First-principles data

compound & symmetry & system & theory & remark & result \\
\hline
extra Mo atom in borophosphosilicate glass with 3 B and 2 P per 14 Si & - & charge state q = +2, electron chemical potential at midgap, average over the cells' most stable sites & PBEsol on r2SCAN geometries & not checked against measurements; the glass is a bond-switching model & solution energy (against bulk Mo) 5.05 eV; solution energy (against a free Mo atom) -2.06 eV \\
Ti$_{2}$AlC & P6$_{3}$/mmc & Sb$_\text{i}$ center & DFT-r2SCAN & not checked against measurements; it pushes an atom of Al off its site & solution energy (against bulk Sb) 0.03 eV \\
Nb$_{2}$N & P-31m & Y$_\text{Nb}$ center, rich limits from the elemental reference phases or the onset of spontaneous vacancy formation, neglecting secondary compound phases & optB86b-vdW on r2SCAN geometries & not checked against measurements & solution energy (Nb-rich, Y from bulk Y) 0.44 eV; solution energy (N-rich, Y from bulk Y) -1.14 eV \\
an extra Sb atom in amorphous TiB2 & - & relaxed from the largest voids, mean over sites & DFT-r2SCAN & not checked against measurements; a learned potential made the glass; an estimate, as the glass settled further at some sites; the glass settled further at some sites & solution energy (against bulk Sb) 1.86 eV \\
Rh atom dissolved interstitially in amorphous Zr$_{2}$Al$_{2}$O$_{7}$ & - & charge state q = +2, electron chemical potential at midgap, average over the cells' most stable sites & DFT-r2SCAN & not checked against measurements; a learned potential made the glass & solution energy (against bulk Rh) 2.45 eV; solution energy (against a free Rh atom) -2.95 eV \\
Sr atom dissolved interstitially in amorphous HfO$_{2}$ & - & charge state q = +2, electron chemical potential at midgap, average over the cells' most stable sites & DD-PBE0 on r2SCAN geometries & not checked against measurements; a learned potential made the glass; the glass settled further in some cells & solution energy (against a free Sr atom) -5.08 eV \\
Ti$_{5}$Si$_{3}$ & P6$_{3}$/mcm & Cl$_\text{i}$ center, lowest-energy site, Cl coordinated by 6 Ti, Cl from HCl with H$_{2}$ released & PBEsol on rescaled r2SCAN geometries & not checked against measurements & solution energy (without zero-point energy) -1.05 eV; solution energy (with zero-point energy from r2SCAN) -1.04 eV \\
RhAl & Pm-3m & Ti$_\text{Rh}$ center, rich limits from the elemental reference phases or the onset of spontaneous vacancy formation, neglecting secondary compound phases & RPBE on r2SCAN geometries & not checked against measurements & solution energy (Rh-rich, Ti from bulk Ti) 1.98 eV; solution energy (Al-rich, Ti from bulk Ti) 0.39 eV \\
VC & Fm-3m & O at a vacancy trap on the V sublattice, O with 5 V in its first shell, host C relaxed away from lattice positions, V vacancy formation included, H$_{2}$O dissociating into dissolved O and free H$_{2}$, elemental V reference & RPBE on rescaled r2SCAN geometries & not checked against measurements; run without spin, though r2SCAN would give the crystal moments & solution energy (without zero-point energy) 3.39 eV; solution energy (with zero-point energy from r2SCAN) 3.17 eV \\
HfB2 & P6/mmm & Cl trapped at a vacancy of Hf, Cl next to 4 B and 2 Hf, including the vacancy's formation, Cl taken from HCl with release of H2, removed Hf referred to the pure element & PBEsol on rescaled r2SCAN geometries & not checked against measurements & solution energy (without zero-point energy) 10.05 eV; solution energy (with zero-point energy from r2SCAN) 10.06 eV \\
OsAl & Pm-3m & I trapped at a vacancy of Al, I next to 8 Os and 6 Al, including the vacancy's formation, I taken from HI with release of H2, removed Al referred to the pure element & RPBE on rescaled r2SCAN geometries & not checked against measurements & solution energy (without zero-point energy) 5.03 eV; solution energy (with zero-point energy from r2SCAN) 5.06 eV \\
Mo$_{2}$C & Pbcn & Ir$_\text{i}$ center & optB86b-vdW on r2SCAN geometries & not checked against measurements; a lower, disordered structure isn't counted & solution energy (against bulk Ir) 5.46 eV \\